Relaxed structures from a DFT study of interstitial H in amorphous In-Sn oxide (In:Sn = 1:1)

They can include metastable forms and reference structures, such as a clean host or a free molecule. Learned potentials proposed many of the starting structures, and made any amorphous part.

A periodic cell (HIn28O98Sn28, charge +1), relaxed in HSE06:
155
Lattice="12.6152 0 0 0 12.6152 0 0 0 12.6152" pbc="T T T"
O 7.228 12.459 0.21
O 6.728 6.256 0.332
O 2.05 10.003 0.376
In 8.403 1.547 0.49
Sn 0.547 2.679 0.552
O 3.571 5.879 0.637
In 8.056 7.882 0.606
Sn 10.497 10.291 0.584
In 1.027 11.831 0.552
O 11.06 2.13 0.667
O 4.528 11.004 0.814
H 10.572 2.929 0.947
O 2.32 3.539 0.898
O 11.557 11.926 1.041
In 5.357 0.18 1.136
In 4.374 3.109 1.095
In 7.261 4.383 1.129
O 1.002 7.23 1.085
O 4.11 8.411 1.063
O 12.171 9.296 1.143
O 12.542 4.51 1.334
Sn 1.756 5.425 1.426
In 10.601 5.63 1.527
Sn 5.172 6.764 1.6
O 6.723 2.296 1.654
O 0.675 1.282 1.941
O 9.247 4.117 2.068
Sn 3.362 10.04 2.12
O 9.181 10.17 2.113
O 9.379 7.281 2.198
O 6.666 8.001 2.216
O 9.357 0.78 2.253
O 5.489 4.734 2.279
O 2.206 11.701 2.318
Sn 11.374 0.761 2.475
O 4.167 1.468 2.51
Sn 0.173 8.284 2.796
O 11.853 6.524 3.021
O 2.019 8.84 3.149
In 8.292 11.803 3.155
O 6.362 12.429 3.214
In 2.332 0.77 3.432
O 2.173 5.483 3.368
O 4.61 6.96 3.528
Sn 9.546 8.671 3.6
In 5.91 1.916 3.682
O 11.449 9.504 3.717
O 4.618 10.126 3.732
O 11.232 2.344 3.79
In 9.251 3.118 3.895
O 12.321 12.446 3.928
In 6.085 8.42 4.102
O 1.598 2.519 4.28
O 7.174 3.479 4.418
In 5.541 5.067 4.431
In 2.789 7.307 4.409
O 4.292 3.352 4.586
O 7.99 9.268 4.65
O 9.662 11.371 4.666
O 10.054 4.776 4.888
O 6.922 6.457 4.924
Sn 2.462 4.209 4.973
Sn 11.652 6.037 4.993
O 0.561 7.494 5.043
O 8.663 1.35 5.089
O 10.127 7.474 5.1
Sn 11.647 11.073 5.153
In 5.203 11.608 5.165
O 3.265 0.129 5.264
Sn 12.491 2.512 5.327
O 0.37 4.515 5.376
O 5.746 1.147 5.677
O 3.636 5.752 5.651
O 1.016 10.816 5.781
In 8.626 6.038 5.927
O 2.867 8.59 5.973
O 5.712 9.007 6.017
O 7.093 11.405 6.117
Sn 8.915 12.335 6.336
O 0.811 1.038 6.435
In 7.415 2.528 6.359
O 11.603 9.502 6.515
In 4.125 2.075 6.605
Sn 1.003 8.901 6.555
O 10.967 12.391 6.608
Sn 7.491 9.497 6.804
O 2.737 3.619 6.946
Sn 2.27 12.005 6.893
O 11.388 2.686 7.023
O 10.99 6.15 6.965
O 5.682 3.471 7.175
O 4.245 11.079 7.244
O 8.259 4.408 7.255
O 8.613 7.819 7.314
Sn 10.627 8.079 7.512
In 4.234 8.846 7.508
O 9.109 10.59 7.495
O 8.375 1.151 7.708
In 3.873 5.327 7.701
Sn 12.052 0.878 7.891
O 5.903 6.389 8.035
O 2.125 9.862 8.047
O 3.289 0.755 8.109
O 0.172 7.862 8.07
In 11.054 4.488 8.216
O 2.999 7.07 8.385
Sn 6.67 4.57 8.545
O 6.241 9.14 8.491
O 0.882 12.063 8.567
O 0.425 5.104 8.817
In 4.747 11.912 9.144
O 0.334 2.077 9.294
O 10.598 8.949 9.325
O 10.931 0.187 9.397
O 4.75 4.465 9.477
O 10.066 5.968 9.501
Sn 1.266 6.945 9.489
In 9.934 10.947 9.467
O 5.86 1.014 9.597
Sn 7.91 1.186 9.623
Sn 6.734 7.525 9.59
O 7.446 3.124 9.749
O 7.959 11.773 9.685
O 10.272 3.339 9.775
Sn 1.445 10.408 9.799
In 1.961 0.843 10.027
Sn 1.28 3.838 10.042
O 7.395 5.628 10.101
O 2.825 2.674 10.345
O 2.912 11.634 10.346
O 8.29 8.15 10.6
O 2.015 8.568 10.568
In 4.974 2.589 10.661
Sn 9.009 4.576 10.746
O 2.205 5.546 10.699
O 5.585 10.811 10.676
In 11.216 1.758 10.84
Sn 10.258 7.495 10.793
O 5.125 7.592 10.824
O 12.353 7.353 10.99
O 9.182 1.191 11.184
In 4.308 5.702 11.228
O 0.062 10.399 11.208
O 12.559 3.455 11.447
Sn 7.464 11.027 11.474
O 9.528 10.969 11.602
O 0.76 0.892 11.879
In 4.88 9.417 12.05
O 5.301 4.063 12.096
O 9.832 5.878 12.144
Sn 0.774 8.643 12.227
O 8.379 3.488 12.271
O 4.488 1.458 12.358
O 10.034 8.484 12.512
O 6.952 9.506 12.561

A periodic cell (HIn28O98Sn28, charge +1), relaxed in r2SCAN:
155
Lattice="12.6152 0 0 0 12.6152 0 0 0 12.6152" pbc="T T T"
O 6.981 9.458 0.101
O 7.324 12.425 0.206
O 6.646 6.302 0.29
In 8.495 1.58 0.44
O 2.094 9.951 0.361
O 11.115 1.98 0.485
Sn 0.457 2.688 0.481
In 1.024 11.813 0.502
O 3.54 5.913 0.641
Sn 10.476 10.296 0.669
O 2.273 3.537 0.813
In 8.1 7.818 0.754
O 4.486 11.034 0.837
In 4.29 3.033 1.025
In 7.129 4.357 1.002
In 5.455 0.169 1.088
O 1.004 7.215 1.081
O 12.168 9.267 1.128
O 4.258 8.441 1.224
O 11.595 11.87 1.182
O 12.492 4.514 1.317
Sn 1.718 5.393 1.426
O 6.709 2.25 1.61
In 10.575 5.624 1.579
Sn 5.152 6.687 1.665
O 0.74 1.3 1.901
O 8.98 4.399 2.112
Sn 3.298 10.058 2.126
O 9.153 10.316 2.203
Sn 11.377 0.934 2.317
O 9.338 0.984 2.29
O 5.423 4.672 2.317
O 9.543 7.476 2.318
O 4.144 1.427 2.448
O 6.808 7.664 2.45
O 2.057 11.635 2.382
Sn 0.169 8.259 2.784
O 11.9 6.47 3.043
O 2.035 8.785 3.142
O 6.341 12.435 3.24
In 8.359 12.055 3.3
In 2.336 0.776 3.382
O 2.188 5.413 3.374
O 11.202 2.582 3.596
O 4.644 6.944 3.618
In 5.854 1.909 3.65
Sn 9.6 8.903 3.74
O 11.578 9.604 3.719
In 9.189 3.167 3.753
O 4.565 10.228 3.757
H 7.396 6.518 3.898
In 5.938 8.658 3.999
O 12.123 0.21 4.088
O 1.547 2.477 4.261
O 7.169 3.395 4.437
In 2.767 7.236 4.415
In 5.444 4.989 4.471
O 4.222 3.253 4.607
O 7.901 9.131 4.725
O 9.678 11.124 4.716
O 10.014 4.822 4.819
O 7.111 6.24 4.798
O 8.627 1.086 5.005
Sn 2.368 4.144 5.027
Sn 11.671 5.999 5.009
O 0.574 7.452 5.049
Sn 11.723 11.166 5.143
O 3.279 0.195 5.248
Sn 12.388 2.329 5.208
O 10.223 7.613 5.223
In 5.194 11.708 5.192
O 0.313 4.427 5.404
O 5.772 1.152 5.712
O 3.643 5.677 5.657
O 1.084 10.843 5.661
O 2.869 8.604 5.907
O 5.69 8.685 6.03
In 8.752 5.982 6.075
O 7.043 11.304 6.164
In 7.441 2.442 6.34
O 0.814 0.987 6.445
Sn 8.902 12.183 6.395
Sn 1.01 8.911 6.511
In 4.122 2.07 6.632
O 11.675 9.607 6.551
O 10.941 12.35 6.652
Sn 7.418 9.372 6.807
Sn 2.271 12.015 6.87
O 11.33 2.605 6.954
O 2.7 3.592 7.014
O 10.911 6.089 6.977
O 5.678 3.556 7.088
O 4.251 11.035 7.175
O 8.31 4.301 7.292
O 8.58 7.721 7.39
Sn 10.627 8.132 7.43
In 4.189 8.781 7.496
O 9.107 10.427 7.496
O 8.389 1.089 7.69
In 3.886 5.289 7.72
Sn 12.053 0.867 7.913
O 5.961 6.376 8.005
O 0.156 7.803 7.988
O 2.121 9.84 8.011
O 3.299 0.719 8.101
In 11.083 4.412 8.208
O 2.993 7.056 8.338
O 6.164 9.167 8.499
Sn 6.695 4.543 8.553
O 0.884 12.032 8.568
O 0.444 5.079 8.756
In 4.798 11.751 9.125
O 0.37 2.063 9.271
O 10.682 8.951 9.298
O 10.943 0.166 9.425
Sn 1.238 6.923 9.45
O 5.825 0.891 9.503
O 4.781 4.484 9.492
In 9.968 10.916 9.482
Sn 7.859 1.098 9.603
O 10.138 5.96 9.558
Sn 6.736 7.531 9.578
O 10.22 3.292 9.748
O 7.974 11.673 9.675
O 7.242 3.014 9.765
Sn 1.439 10.396 9.778
In 2.045 0.818 10.013
Sn 1.334 3.809 9.982
O 7.453 5.622 10.099
O 2.905 2.67 10.307
O 2.969 11.557 10.314
O 8.29 8.304 10.498
O 2.001 8.543 10.53
In 5.074 2.563 10.608
O 2.222 5.546 10.658
O 5.647 10.754 10.747
Sn 9.104 4.628 10.787
O 5.108 7.607 10.807
Sn 10.243 7.557 10.786
In 11.196 1.727 10.894
O 12.334 7.34 10.987
O 9.135 1.163 11.123
In 4.309 5.707 11.244
O 0.088 10.422 11.242
O 12.568 3.513 11.365
Sn 7.542 10.918 11.515
O 9.6 11.004 11.635
O 0.857 0.859 11.825
O 5.311 4.051 12.123
In 4.902 9.393 12.113
O 8.374 3.503 12.222
O 9.753 5.981 12.213
Sn 0.77 8.62 12.212
O 4.532 1.407 12.278
O 9.977 8.525 12.518

A periodic cell (HIn28O98Sn28, charge +1), relaxed in HSE06:
155
Lattice="12.6152 0 0 0 12.6152 0 0 0 12.6152" pbc="T T T"
O 7.007 9.469 0.094
O 7.272 12.46 0.149
O 6.674 6.319 0.319
In 8.464 1.583 0.423
O 2.057 9.952 0.393
O 11.15 1.958 0.47
Sn 0.472 2.682 0.491
In 1.034 11.819 0.511
O 3.54 5.92 0.646
Sn 10.462 10.303 0.682
O 2.276 3.546 0.835
In 8.101 7.843 0.797
O 4.491 11.017 0.819
In 4.295 3.049 1.021
In 7.143 4.373 0.985
In 5.431 0.161 1.082
O 1.007 7.22 1.071
O 12.134 9.24 1.109
O 4.268 8.444 1.215
O 11.614 11.857 1.18
O 12.505 4.525 1.307
Sn 1.72 5.402 1.433
O 6.733 2.291 1.598
In 10.605 5.676 1.565
Sn 5.155 6.691 1.661
O 0.722 1.33 1.943
O 9.002 4.47 2.087
Sn 3.3 10.06 2.112
O 9.347 0.96 2.245
O 9.17 10.344 2.226
Sn 11.373 0.919 2.316
O 5.437 4.69 2.305
O 9.564 7.527 2.324
O 4.16 1.45 2.447
O 2.106 11.671 2.361
O 6.793 7.669 2.467
Sn 0.17 8.279 2.763
O 11.914 6.498 3.046
O 2.033 8.788 3.132
O 6.361 12.449 3.201
In 8.381 12.087 3.336
In 2.353 0.799 3.378
O 2.188 5.42 3.377
In 5.882 1.907 3.626
O 11.167 2.546 3.634
O 4.63 6.955 3.607
In 9.213 3.272 3.721
O 11.596 9.599 3.728
O 4.573 10.242 3.74
Sn 9.612 8.927 3.768
H 7.375 6.531 3.914
In 5.928 8.673 3.997
O 12.08 0.178 4.08
O 1.556 2.472 4.299
O 7.225 3.343 4.423
In 5.423 5.01 4.441
In 2.759 7.246 4.417
O 4.237 3.279 4.596
O 7.897 9.078 4.737
O 9.674 11.064 4.742
O 10.035 4.859 4.824
O 7.121 6.175 4.79
O 8.601 0.979 5.025
Sn 2.376 4.154 5.024
Sn 11.683 6.03 5.015
O 0.583 7.451 5.073
O 3.264 0.174 5.238
Sn 12.387 2.352 5.221
O 10.239 7.618 5.228
Sn 11.711 11.162 5.162
In 5.184 11.713 5.189
O 0.315 4.438 5.381
O 5.75 1.145 5.672
O 3.642 5.686 5.653
O 1.063 10.844 5.701
O 2.847 8.601 5.913
O 5.676 8.659 6.02
In 8.754 5.976 6.085
O 7.017 11.259 6.152
In 7.444 2.404 6.321
O 0.777 0.978 6.436
Sn 8.877 12.135 6.418
Sn 0.998 8.91 6.526
In 4.13 2.074 6.627
O 11.666 9.59 6.557
O 10.919 12.331 6.676
Sn 7.402 9.339 6.8
Sn 2.259 12.033 6.865
O 11.35 2.617 6.97
O 2.728 3.606 6.99
O 10.917 6.092 6.982
O 5.703 3.481 7.111
O 4.231 11.035 7.193
O 8.292 4.286 7.271
O 8.593 7.714 7.367
Sn 10.626 8.123 7.437
In 4.177 8.789 7.479
O 9.065 10.416 7.518
O 8.346 1.056 7.695
In 3.896 5.299 7.716
Sn 12.043 0.862 7.916
O 5.977 6.329 8.009
O 0.156 7.798 8.001
O 2.108 9.818 8.024
O 3.283 0.732 8.072
In 11.102 4.431 8.221
O 2.997 7.05 8.344
O 6.155 9.102 8.477
Sn 6.699 4.503 8.552
O 0.893 12.034 8.564
O 0.452 5.074 8.775
In 4.778 11.738 9.136
O 0.358 2.055 9.281
O 10.662 8.964 9.291
O 10.953 0.169 9.44
O 5.798 0.853 9.543
O 4.774 4.482 9.482
Sn 1.244 6.928 9.454
In 9.964 10.927 9.493
Sn 7.819 1.083 9.603
O 10.156 5.984 9.566
Sn 6.732 7.49 9.574
O 7.981 11.673 9.69
O 7.182 2.975 9.769
O 10.225 3.334 9.759
Sn 1.451 10.394 9.775
In 2.029 0.82 10.009
Sn 1.329 3.804 9.995
O 7.477 5.586 10.077
O 2.897 2.666 10.279
O 2.962 11.571 10.298
O 8.285 8.263 10.468
O 1.997 8.542 10.538
In 5.063 2.564 10.609
O 2.215 5.542 10.652
O 5.657 10.706 10.722
Sn 9.135 4.668 10.804
O 5.131 7.571 10.821
Sn 10.238 7.581 10.784
In 11.16 1.755 10.89
O 12.329 7.369 10.98
O 9.109 1.186 11.105
In 4.286 5.698 11.237
O 0.111 10.421 11.225
O 12.583 3.49 11.374
Sn 7.534 10.935 11.514
O 9.587 11.015 11.65
O 0.94 0.867 11.87
O 5.297 4.066 12.116
In 4.947 9.37 12.116
O 8.402 3.525 12.217
O 9.804 6 12.209
Sn 0.763 8.628 12.205
O 4.545 1.433 12.294
O 9.937 8.553 12.502

A periodic cell (HIn28O98Sn28, charge +1), relaxed in r2SCAN:
155
Lattice="12.6152 0 0 0 12.6152 0 0 0 12.6152" pbc="T T T"
O 9.988 8.556 0.01
O 6.962 9.517 0.075
O 6.68 6.287 0.286
O 7.409 12.464 0.264
O 2.16 10.018 0.418
In 8.632 1.634 0.519
O 11.051 1.92 0.475
Sn 0.434 2.635 0.504
In 1.116 11.861 0.553
O 3.568 5.821 0.65
In 8.04 7.875 0.7
Sn 10.554 10.328 0.669
O 2.249 3.504 0.81
O 4.572 11.046 0.907
In 4.295 3.118 1.018
In 7.15 4.37 1.012
In 5.495 0.22 1.063
O 1.079 7.215 1.146
O 4.117 8.399 1.107
O 12.204 9.239 1.18
O 11.678 11.844 1.236
O 12.491 4.471 1.323
Sn 1.719 5.365 1.434
O 6.827 2.279 1.546
In 10.581 5.525 1.535
Sn 5.142 6.731 1.637
O 0.728 1.264 1.933
O 9.099 4.062 1.888
O 9.372 7.216 2.226
Sn 3.392 10.044 2.192
O 9.172 10.158 2.157
O 9.348 0.814 2.342
O 5.441 4.675 2.285
O 6.662 7.914 2.296
Sn 11.373 0.862 2.379
O 4.212 1.49 2.435
O 2.164 11.659 2.419
Sn 0.179 8.251 2.853
O 11.852 6.469 2.982
O 2.03 8.837 3.197
In 8.278 11.803 3.171
O 6.346 12.447 3.225
In 2.433 0.795 3.389
O 2.119 5.404 3.392
O 11.235 2.552 3.551
O 4.57 6.901 3.565
Sn 9.54 8.647 3.625
In 5.888 1.915 3.667
O 11.456 9.534 3.738
In 9.181 3.068 3.762
O 4.645 10.075 3.798
O 12.109 0.164 4.168
In 6.065 8.347 4.174
O 1.574 2.449 4.265
O 7.133 3.463 4.382
In 2.741 7.249 4.425
In 5.462 5.009 4.467
O 4.203 3.283 4.616
O 7.974 9.223 4.691
O 9.635 11.341 4.705
O 9.946 4.731 4.786
Sn 11.605 5.929 4.927
Sn 2.343 4.146 5.041
O 6.852 6.396 4.996
O 0.523 7.43 5.01
O 8.686 1.356 5.098
O 10.109 7.4 5.064
Sn 12.408 2.191 5.152
Sn 11.609 11.067 5.198
In 5.201 11.604 5.178
O 3.293 0.109 5.255
O 0.258 4.367 5.426
O 5.768 1.168 5.705
O 3.558 5.701 5.681
O 0.972 10.779 5.726
In 8.617 6.019 5.923
O 2.817 8.545 5.995
O 5.716 8.921 6.086
O 7.07 11.398 6.12
In 7.401 2.558 6.344
Sn 8.893 12.344 6.357
O 0.862 0.946 6.47
Sn 0.932 8.854 6.547
In 4.104 2.046 6.624
O 11.545 9.4 6.556
O 10.952 12.296 6.726
Sn 7.502 9.49 6.827
O 11.338 2.5 6.882
O 10.948 6.032 6.899
Sn 2.254 11.952 6.878
O 2.676 3.564 7.019
O 5.617 3.579 7.136
O 4.203 10.994 7.221
O 8.242 4.38 7.278
O 8.626 7.797 7.385
In 4.21 8.761 7.528
O 9.069 10.617 7.528
O 8.351 1.182 7.718
In 3.842 5.275 7.714
Sn 10.659 7.924 7.708
Sn 12.086 0.839 7.925
In 11.342 4.318 7.945
O 2.028 9.839 8.04
O 3.265 0.693 8.101
O 5.914 6.47 8.075
O 0.165 7.743 8.079
O 3.034 7.058 8.43
Sn 6.66 4.622 8.545
O 6.227 9.257 8.536
O 0.854 12.043 8.64
O 0.525 5.095 8.774
In 4.763 11.744 9.138
O 0.337 2.122 9.265
O 10.905 0.288 9.445
O 10.309 6.401 9.4
O 10.781 9.139 9.371
In 9.955 11.039 9.45
O 5.757 0.91 9.478
O 4.757 4.536 9.506
Sn 1.3 6.951 9.541
Sn 7.771 1.128 9.596
O 10.322 3.532 9.61
Sn 6.788 7.622 9.581
O 7.966 11.742 9.729
O 7.123 3.045 9.8
Sn 1.415 10.397 9.829
In 2.024 0.822 10.006
O 7.593 5.706 9.987
Sn 1.32 3.828 10.054
O 2.88 2.676 10.295
O 2.948 11.565 10.346
In 5.004 2.581 10.586
Sn 9.35 4.953 10.576
O 8.342 8.348 10.568
O 2.086 8.579 10.596
In 11.128 1.865 10.844
O 2.21 5.551 10.759
O 5.176 7.64 10.839
O 5.642 10.846 10.789
Sn 10.369 7.79 10.865
O 9.065 1.36 11.109
O 12.421 7.419 11.065
H 7.697 3.399 11.208
In 4.343 5.75 11.248
O 0.122 10.428 11.34
O 12.516 3.514 11.401
Sn 7.561 10.977 11.548
O 9.637 11.046 11.65
O 0.923 0.896 11.867
O 8.327 3.725 11.924
O 5.364 4.061 12.089
O 9.98 6.026 12.115
In 4.881 9.453 12.112
O 4.531 1.452 12.292
Sn 0.887 8.649 12.312

A periodic cell (HIn28O98Sn28, charge +1), relaxed in HSE06:
155
Lattice="12.6152 0 0 0 12.6152 0 0 0 12.6152" pbc="T T T"
O 6.985 9.515 0.074
O 7.341 12.478 0.18
O 6.7 6.28 0.319
In 8.607 1.566 0.503
O 11.079 1.902 0.462
Sn 0.447 2.627 0.513
O 2.112 10.005 0.461
In 1.13 11.865 0.569
O 3.56 5.83 0.653
In 8.037 7.875 0.728
Sn 10.54 10.337 0.681
O 2.25 3.511 0.839
O 4.557 11.027 0.879
In 4.295 3.13 1.026
In 7.178 4.367 1.015
In 5.467 0.199 1.056
O 1.072 7.213 1.137
O 4.133 8.399 1.105
O 12.158 9.199 1.173
O 11.702 11.824 1.244
O 12.499 4.479 1.304
Sn 1.716 5.37 1.445
O 6.885 2.295 1.537
In 10.6 5.551 1.521
Sn 5.139 6.72 1.635
O 9.112 4.133 1.927
O 0.718 1.281 1.962
O 9.406 7.256 2.214
Sn 3.391 10.037 2.183
O 9.191 10.171 2.184
O 9.37 0.744 2.287
O 5.447 4.672 2.271
O 6.649 7.904 2.297
Sn 11.378 0.849 2.374
O 4.236 1.501 2.444
O 2.212 11.687 2.405
Sn 0.177 8.251 2.846
O 11.862 6.471 2.99
O 2.026 8.826 3.189
In 8.296 11.802 3.208
O 6.375 12.45 3.182
In 2.459 0.803 3.4
O 2.119 5.405 3.396
O 11.211 2.516 3.57
O 4.564 6.896 3.559
Sn 9.562 8.649 3.635
In 5.918 1.895 3.654
In 9.19 3.116 3.776
O 11.465 9.527 3.755
O 4.648 10.082 3.777
O 12.083 0.151 4.172
In 6.071 8.332 4.168
O 1.586 2.431 4.301
O 7.132 3.444 4.373
In 5.456 5.004 4.443
In 2.739 7.25 4.429
O 4.199 3.302 4.618
O 7.988 9.193 4.69
O 9.634 11.332 4.735
O 9.962 4.729 4.835
Sn 11.612 5.937 4.935
Sn 2.343 4.149 5.044
O 6.845 6.374 4.989
O 0.524 7.433 5.02
O 10.109 7.373 5.043
O 8.678 1.352 5.1
Sn 12.41 2.174 5.148
Sn 11.603 11.069 5.218
In 5.188 11.588 5.182
O 3.28 0.066 5.258
O 0.261 4.366 5.403
O 5.74 1.155 5.673
O 3.545 5.705 5.683
O 0.951 10.776 5.752
In 8.61 6.025 5.921
O 2.8 8.538 6.004
O 5.719 8.942 6.059
O 7.076 11.386 6.072
In 7.387 2.548 6.334
Sn 8.882 12.348 6.366
O 0.843 0.921 6.47
In 4.102 2.046 6.623
Sn 0.921 8.853 6.553
O 11.535 9.382 6.555
O 10.94 12.298 6.743
Sn 7.509 9.487 6.808
O 11.372 2.504 6.885
O 10.982 6.045 6.91
Sn 2.245 11.947 6.889
O 2.696 3.577 7.008
O 5.628 3.51 7.17
O 8.204 4.38 7.253
O 8.65 7.81 7.345
O 4.201 10.988 7.252
In 4.217 8.772 7.501
O 9.033 10.643 7.541
O 8.304 1.17 7.721
In 3.839 5.293 7.715
Sn 10.663 7.922 7.726
Sn 12.088 0.839 7.932
In 11.373 4.321 7.93
O 2.003 9.861 8.036
O 3.258 0.69 8.084
O 5.908 6.433 8.075
O 0.17 7.76 8.097
O 3.033 7.071 8.431
Sn 6.651 4.597 8.545
O 6.233 9.201 8.494
O 0.854 12.057 8.66
O 0.532 5.094 8.787
In 4.743 11.748 9.159
O 0.336 2.124 9.268
O 10.301 6.447 9.399
O 10.756 9.163 9.368
O 10.906 0.309 9.453
O 5.741 0.893 9.534
O 4.746 4.534 9.501
Sn 1.304 6.96 9.544
In 9.952 11.065 9.451
Sn 7.743 1.132 9.602
O 10.345 3.587 9.611
Sn 6.777 7.599 9.571
O 7.975 11.76 9.744
O 7.1 3.037 9.811
Sn 1.424 10.4 9.832
In 2.009 0.827 10.012
O 7.608 5.7 9.95
Sn 1.321 3.829 10.058
O 2.873 2.674 10.28
O 2.941 11.579 10.34
O 8.325 8.345 10.531
In 4.992 2.588 10.601
Sn 9.358 4.992 10.571
O 2.07 8.584 10.601
O 2.207 5.553 10.744
O 5.655 10.772 10.747
In 11.101 1.906 10.837
O 5.194 7.606 10.849
Sn 10.354 7.823 10.86
O 9.05 1.397 11.096
O 12.408 7.447 11.054
H 7.723 3.422 11.212
In 4.326 5.74 11.246
O 0.139 10.426 11.33
O 12.539 3.489 11.407
Sn 7.557 10.96 11.529
O 9.626 11.067 11.669
O 0.995 0.898 11.91
O 8.349 3.764 11.909
O 5.342 4.071 12.089
O 10.002 6.051 12.101
In 4.923 9.423 12.12
O 4.542 1.477 12.319
Sn 0.865 8.653 12.31
O 9.94 8.597 12.597

A periodic cell (HIn28O98Sn28, charge -1), relaxed in r2SCAN:
155
Lattice="12.6152 0 0 0 12.6152 0 0 0 12.6152" pbc="T T T"
O 6.694 6.308 0.292
O 2.092 10.001 0.384
Sn 0.526 2.626 0.489
In 8.507 1.659 0.57
O 11.127 2.038 0.632
O 3.55 5.912 0.621
In 8.101 7.885 0.646
Sn 10.586 10.302 0.553
In 1.128 11.875 0.626
O 7.449 12.332 0.553
O 2.32 3.524 0.901
O 4.531 11.038 0.889
In 4.347 3.059 1.035
In 7.171 4.409 1.091
O 1.022 7.204 1.1
O 4.122 8.431 1.075
In 5.451 0.188 1.166
O 12.197 9.238 1.158
O 11.649 11.865 1.191
O 12.534 4.494 1.313
Sn 1.745 5.382 1.427
In 10.594 5.514 1.539
Sn 5.16 6.773 1.602
O 6.711 2.286 1.681
O 0.752 1.299 1.986
O 9.06 4.219 2.107
O 9.196 10.148 2.058
O 9.43 7.299 2.231
O 6.679 7.994 2.238
Sn 3.369 10.025 2.171
O 5.43 4.733 2.281
O 9.343 0.907 2.355
Sn 11.384 0.924 2.374
O 4.151 1.449 2.479
O 2.157 11.615 2.471
Sn 0.165 8.231 2.814
O 11.841 6.465 3.035
In 8.265 11.823 2.967
O 2.019 8.802 3.158
O 6.328 12.43 3.283
In 2.336 0.78 3.433
O 2.149 5.455 3.388
O 4.594 6.954 3.535
Sn 9.557 8.725 3.62
In 5.86 1.929 3.702
O 11.227 2.537 3.693
O 11.483 9.543 3.707
In 9.191 3.102 3.847
O 4.63 10.087 3.781
O 12.23 0.116 4.036
In 6.081 8.393 4.133
O 1.582 2.482 4.336
O 7.114 3.499 4.433
In 5.491 5.046 4.448
In 2.771 7.277 4.42
O 4.227 3.318 4.602
O 9.618 11.346 4.57
O 7.975 9.23 4.692
O 9.975 4.802 4.854
O 6.889 6.439 4.94
Sn 2.389 4.188 5.019
Sn 11.628 5.977 5.005
O 0.538 7.471 5.03
O 8.639 1.379 5.065
Sn 11.642 11.147 5.085
O 10.159 7.533 5.159
In 5.184 11.623 5.18
O 3.264 0.146 5.287
Sn 12.422 2.362 5.276
O 0.318 4.45 5.41
O 5.73 1.171 5.721
O 3.611 5.735 5.665
O 1.018 10.835 5.673
In 8.605 6.043 5.938
O 2.854 8.608 5.951
O 5.7 8.905 6.074
O 7.052 11.393 6.144
Sn 8.892 12.327 6.262
In 7.375 2.551 6.356
O 0.793 0.988 6.489
Sn 0.975 8.925 6.505
O 11.607 9.572 6.509
O 10.939 12.425 6.526
In 4.084 2.063 6.646
Sn 7.458 9.49 6.833
Sn 2.214 11.992 6.9
O 11.336 2.651 6.998
O 2.697 3.616 7.01
O 10.941 6.109 6.975
O 5.623 3.595 7.128
O 4.243 11.04 7.226
O 8.285 4.393 7.28
O 8.573 7.79 7.361
Sn 10.61 8.095 7.432
O 9.117 10.553 7.432
In 4.198 8.819 7.531
O 8.277 1.128 7.631
In 3.886 5.313 7.709
Sn 11.985 0.873 7.934
O 5.936 6.457 8.034
O 0.164 7.839 8.016
O 2.065 9.906 8
O 3.24 0.703 8.118
In 11.051 4.427 8.226
O 3.006 7.086 8.362
Sn 6.686 4.614 8.541
O 6.211 9.236 8.561
O 0.743 12.018 8.625
O 0.426 5.085 8.775
O 10.524 0.286 9.15
In 4.771 11.835 9.133
O 0.428 2.042 9.236
O 10.636 8.944 9.281
O 5.821 0.99 9.439
In 9.896 10.924 9.418
Sn 7.875 1.131 9.547
O 4.788 4.537 9.487
O 10.105 5.925 9.525
Sn 1.245 6.921 9.461
Sn 6.749 7.57 9.601
O 7.326 3.082 9.726
O 7.904 11.697 9.684
O 10.224 3.264 9.809
Sn 1.365 10.395 9.79
Sn 1.333 3.786 9.97
In 2.019 0.828 10.075
O 7.417 5.646 10.117
O 2.95 2.685 10.245
O 2.917 11.539 10.288
O 2.011 8.56 10.533
In 5.095 2.615 10.602
O 2.231 5.538 10.643
O 8.336 8.191 10.563
Sn 9.039 4.596 10.774
Sn 10.288 7.506 10.776
O 5.112 7.654 10.816
O 5.6 10.986 10.841
In 11.036 1.635 10.94
O 12.37 7.318 10.987
O 8.94 1.13 11.221
In 4.307 5.74 11.231
H 11.99 0.237 11.269
O 0.017 10.33 11.255
O 0.012 3.452 11.385
O 9.594 11.007 11.587
Sn 7.534 11.092 11.574
O 1.458 0.955 12.109
O 5.31 4.092 12.103
In 4.888 9.475 12.072
O 8.309 3.52 12.244
O 9.81 5.912 12.174
Sn 0.813 8.619 12.243
O 4.712 1.436 12.296
O 10.06 8.503 12.49
O 6.981 9.488 12.547
